diamond-cubic Ge in Fd-3m, Sn on Ge's site next to interstitial Li, at the measured lattice, charge +1, C2v symmetry, local vibrational mode: the highest of 3 by RPBE => ω_harm (64-site cell, 1 k-point) 375 cm⁻¹
hydroxylated α-Al2O3(0001), with 15.3 bridging OH per nm², band of the Al-O stretch of OH bonded to two Al (mixed with the Al-O stretch of OH bonded to two Al and Ru; one mode per cell) at the reacting site after the step O-H* + Ru(EtCp)2 → O-Ru(EtCp)* + EtCpH, 1.4 nm² cell by r2SCAN+rVV10 (remark: not checked against measurements; the product may have lower forms; less sure, as it couples to atoms that were held) => IR intensity per cell with the field normal to the surface 0.0 km/mol
cobalt disilicide in Fm-3m, #225, Ag randomly substituted for Co, 36% of Co sites, equivalent to 12.1 per 100 total lattice sites by r2SCAN on PBEsol geometries => approximate relative contribution of cobalt to the PDOS at EF 50 %, approximate relative contribution of silicon to the PDOS at EF 35 %, approximate relative contribution of silver to the PDOS at EF 15 %
interstitial Ir atom in organosilicate glass (SiCOH) with a single methyl group per Si, charge state 0, ground-state site in each structural model, averaged over models by r2SCAN (remark: not checked against measurements; the glass is a bond-switching model) => dissolution energy relative to bulk Ir 3.93 eV, formation energy with μ_Ir set to the energy of an isolated Ir atom -3.17 eV
SiH3SiHSiH3 on the Si-terminated IrSi(011) surface (axes b < a < c) with a precoverage of 8.9 Cl per nm², surface cell area 1.57 nm² by r2SCAN+rVV10//rev-vdW-DF2 (remark: the same calculation in rev-vdW-DF2 missed its lab check on clean surfaces; the layer rearranges into a higher form than its reference, and a lower one may exist) => formation energy referenced to gas-phase SiH4 and H2 -0.61 eV
zinc-blende gallium(III) antimonide, N_Sb center, with 1 × 10²⁰ cm⁻³ of charge-neutral defects by PBEsol (partly with r2SCAN force constants) + T-matrix and Boltzmann transport (remark: the same calculation in r2SCAN missed its lab check; the host's gap nearly or wholly closes in this functional; sensitive to a small gap between the defect's levels) => κph at T = 200 K 26.8 W/(m K), κph at T = 400 K 14.4 W/(m K), κph at T = 600 K 9.42 W/(m K)
hexagonal 2H-MoTe2 (P63/mmc) with Mo sites 4.17% occupied by Zr (5.4×10²⁰ dopants/cm³), bulk layered crystal, periodic neutral dopants, undoped r2SCAN+rVV10 lattice, site symmetry mm2, no SOC by LAK on r2SCAN+rVV10 geometries (remark: not checked against measurements; another form is close in energy, and other methods may prefer it; the valence band edge is ill-defined) => theoretical mean in-gap impurity-band position ⟨EIB⟩ − E_VBM (minority spin) 0.29 eV, theoretical E_bottom(in-gap impurity band, minority spin) − E_VBM 0.24 eV, theoretical highest energy of the dopant-induced gap band in the minority spin channel with respect to the VBM 0.36 eV, filling fraction of the minority-spin dopant-induced band in the bandgap 0.0 %, Zr character of the minority-spin in-gap impurity band 8 %, total projected weight on Zr's neighbors of the in-gap impurity states in the minority spin channel 7 %
anatase TiO2 in I41/amd, Ni on Ti's site, charge +1, spin 1/2, about Cs symmetry, nucleus: Ti with 6 O at 1.87 to 2.39 Å, 2.39 Å from the atom with the most spin by r2SCAN on HSE06 geometries (remark: a lower, rearranged state exists) => spin-up minus spin-down electron count in the atom's Voronoi cell -0.008 electrons
grain boundary diffusion of B along the Σ5 (310)[001] symmetric tilt grain boundary in fcc Rh by PBEsol (remark: the same calculation in r2SCAN missed its lab check) => activation energy Q for diffusion parallel to [001], incl. any defect formation 1.29 eV, activation energy Q for diffusion parallel to [1-30], incl. any defect formation 1.13 eV, activation energy in the easiest direction minus the bulk value -1.18 eV, activation energy in the easiest direction minus the bulk value, plus the segregation energy -2.46 eV
the reaction Al(dmap)I* → AlI* + dmap* on Al/Cu-terminated θ-CuAl2(101), dmap: 1-dimethylamino-2-propoxide by rev-vdW-DF2 (remark: this method missed its lab check) => barrier height from the adsorbed reactant to the transition state 1.46 eV
α-quartz silicon dioxide, S_O–F_i, most stable configuration of each charge state by HSE06 (remark: not checked against measurements) => (0/+) thermodynamic transition level above the valence band edge 2.19 eV, pressure coefficient of ε(+1/0) − EV 111 meV/GPa, pressure coefficient of the depth of the (+1/0) charge transition level below the conduction band edge -6 meV/GPa
sinoite (disilicon dinitride oxide), Al_Si–B_Si, charge -1, spin 1/2, about C1 symmetry, nucleus: Al with 1 O at 1.71 Å and 3 N at 1.80 to 1.90 Å, part of the defect, 1.9 Å from the atom with the most spin by HSE06 (remark: the sign means little, as η is near 1) => ²⁷Al nuclear quadrupole coupling constant (NQCC) 5.58 MHz, EFG asymmetry parameter η 0.92
titanium disilicide in Fddd, #70, C54 structure, axes b < a < c, in hydrostatic tension by r2SCAN => minimum phonon frequency over q-points commensurate with a small supercell at an average linear strain of 6% (excluding acoustic modes at Γ, imaginary given as negative) 3.40 THz, minimum phonon frequency over q-points commensurate with a small supercell at an average linear strain of 8% (excluding acoustic modes at Γ, imaginary given as negative) 2.17 THz
reaction Ru(EtCp)(dmpd)* + O* → Ru(EtCp)* + CH3C(CH2)CHC(CH3)CH2O* on Ru(10-11), dmpd: 2,4-dimethylpentadienyl by r2SCAN+rVV10//rev-vdW-DF2 (remark: the same calculation in rev-vdW-DF2 missed its lab check; only an estimate, as no saddle converged) => activation energy Ea (reference: reactants adsorbed separately) 0.61 eV
beta-gallia in C2/m, #12, K_Ga center, charge -1, spin 1/2, on the Ga site with 6 O at a mean 2.00 Å, about C1 symmetry, nucleus: Ga with 6 O at 1.94 to 2.08 Å, 4.13 Å from the atom with the most spin by DD-PBE0 on HSE06 geometries (remark: this charge is never the stable one; the isotropic part lacks core polarization) => A_iso(⁶⁹Ga) -10.8 MHz, ⁶⁹Ga anisotropic hyperfine parameter b (A∥ = a + 2b) 1.01 MHz
polar orthorhombic hafnium dioxide in Pca21, #29, W_Hf center, total magnetic moment 3 μB for q = -1 and 2 μB for q = -2 by HISS (remark: one charge is never the lowest (negative U)) => generalised configuration coordinate offset ΔQ between the -1 and -2 charge states 4.44 amu^½ Å, peak atomic displacement for the -1/-2 charge-state pair 0.30 angstrom
OH/H-terminated AlN(10-10) (one OH on each surface Al, one H on each surface N), band of the Al-O stretch of OH bonded to Al (mixed with the bend of OH bonded to Al; motion of the slab's own bonds; 4 modes per cell) at the reacting site before the step O-H* + HfCl4 → O-HfCl3* + HCl, cell area 0.9 nm² by PBEsol => mean bond distance of the stretching bonds 1.749 angstrom
AlH(CH3)2 on the Al/Co-terminated (110) surface of CoAl at an initial CO coverage of 6.6 nm⁻², surface cell area 0.91 nm² by optB88-vdW//rev-vdW-DF2 (remark: the same calculation in rev-vdW-DF2 missed its lab check on clean surfaces; an adsorbed state may be short-lived; it may split as it lands) => ΔΔE_ads vs. clean surface (positive = weaker binding) 0.53 eV
HCl-mediated Al–Sb bond scission in the AlSb model cluster AlCl2(H2O)-SbH2 in water, 3 extra explicit H2O, [preassociated etchant] = 1 M, direct route, no adduct by ωB97M-V/SMD//B3LYP-D4 (remark: this method missed its lab check; the metal has fewer neighbors than in many solids, so may react far more easily than its film; the metal may hold too few waters; ωB97M-V's barriers on metals are below measured ones) => gas-phase electronic contribution to the activation free energy at 25 °C 66.3 kJ mol⁻¹, continuum solvation contribution to the Gibbs energy of activation at 25 °C -9.3 kJ mol⁻¹, ΔZPVE term in ΔG‡ (25 °C) 0.6 kJ mol⁻¹, thermal enthalpy contribution to the Gibbs free energy of activation at 25 °C -3.0 kJ mol⁻¹, activation entropy term −TΔS‡ at 25 °C 8.3 kJ mol⁻¹
reaction Ir(acac)3(g) + 18 HCOOH(g) → Ir(s) + 33 CO(g) + 39/2 H2(g) + 9 H2O(g), acac: acetylacetonate by ωB97M(2) with measured sublimation enthalpies (remark: the same calculation in ωB97M-V missed its lab check) => change in enthalpy on reaction, ΔH, at 298 K 22.52 eV
luzonite Ga0.75Al0.25As in P-43m, #215, Cl_i center, chemically ordered alloy by r2SCAN with HSE06 band edges (remark: a lower state may be missing) => no-phonon line energy for electron trapping by the defect in charge state 0 0.94 eV, dFC (electron capture, initial charge state 0) 1.13 eV
Ta(NMe2)5 adsorbed on bare Cu2O(111), molecular adsorption, coverage 0.81 nm⁻² by r2SCAN+rVV10 => shortest bond length between an C atom of the adsorbate and an Cu atom of the surface 2.36 angstrom, shortest bond length between an Ta atom of the adsorbate and an O atom of the surface 2.17 angstrom, shortest bond length between an N atom of the adsorbate and an Cu atom of the surface 1.94 angstrom, shortest bond length between an H atom of the adsorbate and an Cu atom of the surface 1.81 angstrom, largest change in d(Ta–N) from the free to the adsorbed molecule 0.351 angstrom, largest change in d(C–H) from the free to the adsorbed molecule 0.048 angstrom
hydroxylated bixbyite In2O3(111) (3.4 bridging OH nm⁻²), reaction OH* + tBuOH → OtBu* + H2O (surface group's replacement), 1.78 nm² surface cell by r2SCAN+rVV10 (remark: the product isn't quite the equation's) => difference in zero-point energy between the separated products and the separated reactants (products minus reactants) -0.08 eV
initially bare 4H-SiC(11-20) after adsorption of 14.9 H per nm², reaction H(g) → H(surface), 1.07 nm² surface cell by RPBE//r2SCAN+rVV10 (remark: r2SCAN+rVV10 missed its lab check on metals) => mean energy change of the reaction on going from zero to this coverage -3.39 eV